Computed values

CoPd5 (space group P-62m, no. 189), +1.5% biaxial strain in the (10-10) plane / PBEsol+DMFT / largest long-lived d-shell local moment in the paramagnetic state 1.952 μB / largest equal-time local magnetic moment of any d shell 2.070 μB / mass enhancement m*/m 2.280
La3FeBi (space group R3m, no. 160) / PBEsol+DMFT / largest long-lived d-shell local moment in the paramagnetic state 0.157 μB / largest equal-time local magnetic moment of any d shell 1.679 μB / mass enhancement m*/m 1.073
VIrSn (space group F-43m, no. 216) / PBEsol+DMFT / largest long-lived d-shell local moment in the paramagnetic state 0.073 μB / largest equal-time local magnetic moment of any d shell 1.891 μB
Hf2V2CN2 (space group Imm2) / PBEsol+DMFT / largest long-lived d-shell local moment in the paramagnetic state 0.582 μB / largest equal-time local magnetic moment of any d shell 1.919 μB / mass enhancement m*/m 1.518
NaLiCoSnO4 (space group P2/m) / PBEsol+DMFT / largest long-lived d-shell local moment in the paramagnetic state 2.876 μB / largest equal-time local magnetic moment of any d shell 2.899 μB
TiZrGe (space group I4/mmm, no. 139) / PBEsol+DMFT / largest long-lived d-shell local moment in the paramagnetic state 0.183 μB / largest equal-time local magnetic moment of any d shell 1.634 μB / mass enhancement m*/m 1.147
La3YCo4 (space group Imm2, no. 44) / PBEsol+DMFT / largest long-lived d-shell local moment in the paramagnetic state 0.520 μB / largest equal-time local magnetic moment of any d shell 1.509 μB / mass enhancement m*/m 1.920
TaRuAs (space group F-43m, no. 216) / PBEsol+DMFT / largest long-lived d-shell local moment in the paramagnetic state 0.000 μB / largest equal-time local magnetic moment of any d shell 1.451 μB
Mg4Mn3RuAl4 (space group Immm) / PBEsol+DMFT / largest long-lived d-shell local moment in the paramagnetic state 2.789 μB / largest equal-time local magnetic moment of any d shell 3.068 μB
MoNi3 (space group P63/mmc, no. 194) / PBEsol+DMFT / largest long-lived d-shell local moment in the paramagnetic state 0.246 μB / largest equal-time local magnetic moment of any d shell 1.801 μB / mass enhancement m*/m 1.337
ZrMnPt (space group P4/nmm) / PBEsol+DMFT (remark: not the ground state) / largest long-lived d-shell local moment in the paramagnetic state 3.873 μB / largest equal-time local magnetic moment of any d shell 3.970 μB
VGe (space group P213) / PBEsol+DMFT / largest long-lived d-shell local moment in the paramagnetic state 0.212 μB / largest equal-time local magnetic moment of any d shell 1.911 μB / mass enhancement m*/m 1.295
VPt (space group P4/mmm, no. 123), -1% uniaxial strain along [001] / PBEsol+DMFT / largest long-lived d-shell local moment in the paramagnetic state 0.347 μB / largest equal-time local magnetic moment of any d shell 1.942 μB / mass enhancement m*/m 1.397
ZrTi2Te6 (space group P-31m, no. 162) / PBEsol+DMFT / largest long-lived d-shell local moment in the paramagnetic state 0.117 μB / largest equal-time local magnetic moment of any d shell 1.534 μB / mass enhancement m*/m 1.113
Ta2CoAl3 (space group R-3m), at 10 GPa / PBEsol+DMFT / largest long-lived d-shell local moment in the paramagnetic state 0.212 μB / largest equal-time local magnetic moment of any d shell 1.384 μB / mass enhancement m*/m 1.169
AlCoRhNi (space group Pmmm, no. 47) / PBEsol+DMFT / largest long-lived d-shell local moment in the paramagnetic state 1.038 μB / largest equal-time local magnetic moment of any d shell 1.659 μB / mass enhancement m*/m 2.295